Simulation summary

r2SCAN+rVV10 gives the cubic CuI(110)/AlSb(110) heterointerface (remark: not checked against measurements) an Ev(CuI) - Ev(AlSb) of -0.04 eV and an Ec(CuI) - Ec(AlSb) of 0.23 eV.
r2SCAN+rVV10 predicts that BaAgP(101̄0) covered by PdTe(101̄0) has a closest atomic contact across the interface of 2.36 Å and an interfacial dipole of 1.24 eV.
r2SCAN+rVV10 with HSE06 band edges predicts that NbGa₃(101)/La₂SiO₅(101̄) (remark: this method failed a lab check: a barrier's change between two metals on one substrate) has a φBn of 2.53 eV and a φBp of 3.72 eV.
r2SCAN with HSE06 band edges gives the TaGe₂/diamond(111) interface (remark: this method failed its lab check) a φBn of 3.99 eV and a φBp of 1.31 eV.